Simulation summary

## Ti4Ga2CN (P-3m1, no. 164)
HSEsol results
density of states within about 0.4 eV of the Fermi level: 0.297 states/eV per atom

## Sc2TiB6 (P-31m, no. 162)
GGA-PBEsol results
density of states within about 0.4 eV of the Fermi level: 0.263 states/eV per atom